DFT results

crystal  symmetry  functional  longest distance from Pb to its first shell of neighbours [Å]
lead zirconate  Amm2  r2SCAN  2.653